Simulation summary

| compound | space group | system | theory | remark | result |
|---|---|---|---|---|---|
| Ti4NbC4 | I4/m | - | DFT-r2SCAN | - | elongation of the crystal's equilibrium form 1; flatness of the Wulff polyhedron 1.12; surface area fraction of the dominant form on the equilibrium crystal shape 63 %; mean specific surface energy of the Wulff polyhedron 2.01 J m⁻²; nanoparticle formation energy (size 5 nm) -0.670 eV per atom; Wadell sphericity of the Wulff polyhedron 0.81 |
| AlFe14V | Pm-3m, no. 221 | - | DFT-r2SCAN | - | net magnetic moment μ 2.06 Bohr magnetons per atom |
| vasilite (Pd16S7) | - | (111) slab | RPBE | - | surface energy γ 0.67 J m⁻² |
| Cd4OS3 | Pmn2_1, no. 31 | - | r²SCAN+rVV10, without spin-orbit coupling, over all directions | - | conduction-band effective mass 0.15 mₑ |
| BeCdSi2P4 | I-42m | - | DFT-HSE06 | - | E_f -0.29 eV per atom |
| Al3RuSc2 | P6_3/mmc, no. 194 | - | DFT-PBEsol | - | K0 119 GPa |
| CdSiAsP | Cc, no. 9 | - | G0W0 with the Wannier-Mott model (from r²SCAN) | with the binding by the Wannier-Mott model | calculated Eg^opt (G0W0+BSE) 1.90 eV; energy of the lowest-lying direct excitonic state at the G₀W₀+BSE level 1.90 eV |
| Ba2ZnP2O8 | C2/m, no. 12 | - | DFT-r2SCAN | - | crystal density 4.18 g/cm³; energy relative to the most stable decomposition products 37 meV per atom; cohesive energy (E_coh) 5.49 eV per atom |